First-principles data

Magnesium replacing silicon at the Shockley partial of 30° character in Si in Fd-3m, #227 (Burgers vector 1/6⟨112⟩, line along ⟨110⟩, glide plane (111), core structure: glide set, with its core atoms paired along the line, one defect per 15.4 Å of line) was studied in r2SCAN, where its nearest-neighbour distance of Mg in the bulk, charge state -1 equals 2.51 Å, its Löwdin atomic charge on Mg in the bulk (q = -1) equals 1.37 e and its local magnetic moment of Mg in the bulk host, charge state -1 (Hirshfeld partitioning) equals 0.10 μ_B.